Simulation summary

r²SCAN run on Cr₂FeSe₄ (space group C2/m, No. 12) finished: mean electron mass = 11.00 electron masses
r²SCAN run on KPuO3Cl (space group P21/m) finished: mean electron mass = 30.00 electron masses